At the HSE06 level, the Ga_Al–Zn_Al pair in w-AlN (charge +1, spin 1, about Cs symmetry, nucleus: Al with 4 N at 1.87 to 1.90 Å, 3.75 Å from the atom with the most spin, mean of 2 alike) shows an e²qQ/h of ²⁷Al of 3.86 MHz, a η of 0.67, a net spin within the atom's Voronoi cell of -0.001 electrons, a s-projected spin magnetization within the atom's PAW sphere of -0.003 electrons, a l = 1 component of the spin population in the atom's PAW sphere of -0.004 electrons and a d contribution to the site's PAW-sphere spin magnetisation of 0.004 electrons.